Q: What does rev-vdW-DF2 give for the reaction Si2H6* → SiH3SiH2* + H* on Si-terminated IrSi(011) (axes b < a < c) precovered with 4.4 PF3 per nm² (slab cell with a surface area of 1.57 nm²) (remark: this method missed its lab check on clean surfaces' barriers; the surface itself rearranges; a bond is so stretched that an adsorbate may be little more than its pieces; the saddle has no imaginary mode on a rigid slab)?
A: The activation barrier for the back reaction starting from separately adsorbed products is 0.74 eV.

Task: estimate the rev-vdW-DF2 result for the reaction Si3H8* → SiH3SiH2SiH2* + H* on Si-terminated TaSi2(10-12) precovered with 3.9 N(CH3)2 per nm² (1.53 nm² cell) (remark: this method missed its lab check on clean surfaces' barriers; the surface itself rearranges; the layer rearranges into a higher form than its reference, and a lower one may exist; an adsorbed state may be short-lived).
Answer: activation barrier for the back reaction starting from separately adsorbed products 0.83 eV